DFT results

| Crystal | Case | Theory | Remark | Result |
|---|---|---|---|---|
| amorphous In-Ga-Zn-O (In:Ga:Zn = 3:1:2) | Zn atom (bonded to 4 O at 1.94 to 2.03 Å), undefected host, quenched structure no. 1 | HSE06 on r2SCAN geometries | such values missed their lab check; a learned potential made the glass | ⁶⁷Zn quadrupolar coupling constant C_Q 12.1 MHz |
| the gas-phase abstraction Nb(CH3O)5 + H → Nb(CH3O)4(HCHO) + H2 | - | ωB97M-V//ωB97X-D3(BJ) | this method missed its lab check on transition metals' reaction enthalpies | reaction enthalpy ΔHr (298 K) -44.5 kJ mol⁻¹; Gibbs free energy of the products relative to the reactants at 100 °C and 1 bar -54.1 kJ mol⁻¹; Gibbs free energy of the products relative to the reactants at 200 °C and 1 bar -57.0 kJ mol⁻¹; Gibbs free energy of the products relative to the reactants at 300 °C and 1 bar -60.0 kJ mol⁻¹; Gibbs free energy of the products relative to the reactants at 400 °C and 1 bar -63.1 kJ mol⁻¹ |
| ZrH2F⁺ + F + 2e⁻ channel in electron ionization of gaseous ZrH2F2 | - | ωB97M-V//ωB97X-D3(BJ) | not checked against measurements | thermodynamic threshold (T = 0 K) 14.41 eV |
| surface reaction CH2CH(ads) + O(ads) → C2H2(ads) + OH(ads) on Ru(10-11) | - | optB88-vdW//rev-vdW-DF2 | the same calculation in rev-vdW-DF2 missed its lab check | barrier height from the separately adsorbed reactants 0.97 eV |
| C_S/V_S complex (vacancy on the opposite side of the layer) in free-standing monolayer 2H-MoS2 | - | HSE06 | such values missed their lab check | (+/0) thermodynamic transition level above the valence band edge -0.12 eV; donor ionization energy (+/0) 2.34 eV; (+1/0) charge transition level relative to the vacuum level -6.50 eV; acceptor ionization energy (0/−) 1.77 eV; (0/−) thermodynamic transition level below the conduction band edge 0.45 eV; (0/-1) charge transition level relative to the vacuum level -4.61 eV |
| W substituting for Si at the (112)[1-10] symmetric tilt grain boundary in C11b WSi2 | substituting on the most open Si site, one antisite atom per 0.82 nm² | r2SCAN | not checked against measurements | segregation energy relative to a substitutional site in bulk WSi2 (negative = favorable segregation) -1.24 eV |
| AlCl3 adsorbed on GaN(10-10), with one OH on each top Ga and one H on each top N | coverage 1.01 per nm², intact | HSE06-D3//r2SCAN+rVV10 | not checked against measurements; counts from the monomer, though the vapour can be largely dimers; at best metastable, as a reacted form is lower in r2SCAN+rVV10 | adsorption energy (negative if bound) -2.51 eV |
| fluorine incorporated substitutionally at one lattice site 4.0 Å into ferromagnetic nickel from its (111) surface | - | rev-vdW-DF2 | - | h_F above the clean-surface top atomic plane -4.28 angstrom; off-site relaxation distance of fluorine 0.27 angstrom; shortest F–Ni distance 2.29 angstrom; q_Bader(F) -0.71 e; change in the slab's magnetic moment 0.1 μB; largest shift in a host atom's position 0.04 angstrom |
| monoclinic (P21/c) HfO2 | clamped to the polar phase's (101) plane at -2% biaxial strain, in its own lowest orientation | LDA | not checked against measurements; the monoclinic phase is strongly distorted | average low-frequency dielectric constant at constant strain 24.7; static permittivity normal to the film (at fixed strain, with its long axis at about 45° to the film's normal, its twofold axis in the film's plane and the normal within its acute angle) 20.4; mean optical dielectric constant 4.97; lowest principal static dielectric constant at constant strain 15.7; intermediate principal low-frequency dielectric constant at constant strain, ionic plus electronic 21.4; highest principal component of the static clamped-strain permittivity 37.0 |
| pre-reactive complex for HfCl4 + Si(OH)2(OSiH3)2 → Hf(OSi(OH)(OSiH3)2)Cl3 + HCl (gas phase) | singlet; second reactant: a molecular model of a geminal silanol; surface modeled: silica | ωB97M-V//ωB97X-D3(BJ) | not checked against measurements | H − H(separated reactants) at 298 K -90.8 kJ mol⁻¹ |
| gaseous SnH2F2 | name: difluorodihydridotin | binary-encounter-Bethe (BEB) theory on Hartree-Fock orbitals with an ωB97M-V threshold | not checked against measurements | electron energy at the peak of the ionisation cross section 93 eV |
| the gas-phase reaction AgCl(PMe3) → AgCl + PMe3 | - | a collision-limit estimate on r2SCAN-D4//PBE0-D3(BJ) | not checked against measurements | log10 of an upper bound on the high-pressure rate constant in s⁻¹ at 200 °C -4.2; log10 of an upper bound on the high-pressure rate constant in s⁻¹ at 300 °C -0.3; log10 of an upper bound on the high-pressure rate constant in s⁻¹ at 400 °C 2.3 |